Simulation summary

With TM, we obtain for a thin (010)-oriented layer of Pt2B (thickness ≈ 8 Å, Pd substituted for the outermost Pt) (remark: doubtful) an electronic DOS in a window of about ±0.2 eV centered on the Fermi energy of 0.345 states/eV per atom.
Calculations on a neutral P monovacancy (site 2 of 4) in trigonal ordered Hf0.75Zr0.25P (space group P3m1) (32-atom cell, chemical potentials of the pure elements) with DFT-PBEsol yield a formation energy E_f of 4.00 eV.
Calculations on a neutral Al monovacancy in tetragonal ordered Ag3In0.5Al0.5 (space group P4/mmm) (32-atom cell, chemical potentials of the pure elements) with hybrid DFT (HSE06) (remark: doubtful: it includes the strain energy of another functional's geometry) yield a formation energy E_f of 0.79 eV.
Calculations on the (100) surface of GaS (space group Pnnm) (10.4 Å film) with mTASK yield an electron affinity (EA) of 3.19 eV.
With hybrid DFT (HSE06), we obtain for a neutral Se-on-As antisite in monoclinic Y4AsPSe2 (space group P2/m) (32-atom supercell) an electronic DOS in a window of about ±0.4 eV centered on the Fermi energy of 0.285 states/eV per atom.
With HISS, we obtain for a neutral Al-on-Ga antisite in orthorhombic PtGaAl4 (space group Fddd) (24-atom supercell) an electronic DOS in a window of about ±0.4 eV centered on the Fermi energy of 0.209 states/eV per atom.
With HSE06+SOC, we obtain for a substitutional Pd impurity at the Zr site in orthorhombic zirconium pentatelluride (space group Cmcm) (1 of 6 replaced) (remark: doubtful) a calculated energy of the lowest unoccupied state relative to the highest occupied state of 0.156 eV.
Calculations on a two-dimensional structure of ordered UO2Br0.25Cl0.75 with DFT (r2SCAN) yield a calculated electronic band gap of 0.27 eV.
Calculations on tetragonal TiNb2Ge2 (space group P4/mbm) with vdW-DF3-opt2 (remark: doubtful: it includes the strain energy of another functional's geometry) yield an E_f of -0.58 eV/atom.
Calculations on orthorhombic CaMg3F8 (space group Immm) with PBE0 yield a calculated electronic band gap of 9.85 eV.
Calculations on hexagonal Hf3Pt2NiAl3 (space group P-62m) with DFT-PBEsol yield a volume per atom of 16.5 A^3/atom.
With DFT-PBEsol, we obtain for a (110)-oriented surface of tetragonal PtAu4Cu5 (space group P4/mmm) (7.9 Å slab) an E_surf of 1.61 J m⁻².